free-standing (011) slab of polar orthorhombic (Pca21) ZrO₂ with 8 cation layers, c as polar axis, positive polar surface functionalized with OH⁻ and negative one with H⁺, areal density 2 per 38 Å² each by r²SCAN+rVV10 (remark: not checked against measurements) => bulk energy of the parent phase with respect to monoclinic P21/c bulk 34.8 meV per cation
YZnGe (space group P63/mmc), r2SCAN structure by hybrid DFT (HSE06) => resistivity–mean free path product for transport along a, constant-λ approximation 35.8 ×10⁻¹⁶ Ω m², ρλ along the c axis at constant λ 56.7 ×10⁻¹⁶ Ω m², product of bulk resistivity and electron mean free path ρ0λ (constant λ, conductivity averaged over directions) 40.8 ×10⁻¹⁶ Ω m²